An interstitial technetium atom (Tc_{i}) in c-elemental silicon (lowest-energy structure taken separately for each charge) was studied in HSE06, where its one third of the trace of the isotropic elastic dipole tensor, Tr(P)/3, in the +1 charge state with the Fermi energy at the valence-band edge (positive if the defect expands the lattice) equals 1.2 eV.